WC predicts that Zr substituting for W (Zr_W) (site 1 of 3) in Nb2W5C2N5 (space group P-6m2, No. 187) (20% Zr) has a density of states within about 0.4 eV of the Fermi energy of 0.291 states/eV per atom.
HSE06 predicts that a neutral Sb-on-Pd antisite in Pd2Sn4Sb (space group R-3m) (28-atom cell) has a density of states within about 0.4 eV of the Fermi energy of 0.359 states/eV per atom.
HSE06 predicts that a neutral C interstitial (C_i) in La2IrPt3Si4 (space group P-4m2, No. 115) (40-atom cell) has a density of states within about 0.4 eV of the Fermi energy of 0.337 states/eV per atom.
HSE06 predicts that Ti5Co6Ni (space group Immm, No. 71) has a density of states within about 0.4 eV of the Fermi energy of 0.404 states/eV per atom.
r2SCAN gives InB3P2As2 (space group Amm2, No. 38) a density of states within about 0.4 eV of the Fermi energy of 0.036 states/eV per atom.
HSE06 predicts that a neutral Cu antisite on the Ni site (Cu_Ni) in NiCuIn3 (space group P3m1, No. 156) (30-atom cell) has a density of states within about 0.4 eV of the Fermi energy of 0.213 states/eV per atom.
OFR2 predicts that a neutral C interstitial in TiV4Cr (space group C2/m) (24-atom cell) has a density of states within about 0.4 eV of the Fermi energy of 1.337 states/eV per atom.
LDA gives Si substituting for C (Si_C) (site 3 of 3) in Zr8C4O (space group P-4m2, No. 115) (1 in 8) a density of states within about 0.4 eV of the Fermi energy of 0.580 states/eV per atom.
HSE06 predicts that C40 TaGe2 has a density of states within about 0.4 eV of the Fermi energy of 0.267 states/eV per atom.
MS0 gives Ga substituting for Si (Ga_Si) in V6RhSi (space group Pm-3, No. 200) (1 in 4) a density of states within about 0.4 eV of the Fermi energy of 0.989 states/eV per atom.
BEEF-vdW predicts that Al substituting for Ge (Al_Ge) (site 2 of 2) in MnFe2Ge3 (space group Cmmm, No. 65) (1 in 18) has a density of states within about 0.4 eV of the Fermi energy of 0.636 states/eV per atom, a spin polarization near the Fermi level of -35.65 %, a net spin magnetic moment per cell of 29.75 μ_B and a maximum local spin moment of 2.135 μ_B.
r2SCAN+rVV10 predicts that Hf2ZrFe4Ge4 (space group C2/m) has a density of states within about 0.4 eV of the Fermi energy of 0.548 states/eV per atom, a spin polarization near the Fermi level of -43.21 % and a maximum local spin moment of 2.521 μ_B.